First-principles data

We ran PBEsol+D3(BJ) on CS2 (space group P42/mnm) (at 1.5 GPa) (remark: doubtful: it includes the strain energy of another functional's geometry) and found that its ΔH relative to Pnma is 17.49 meV/atom.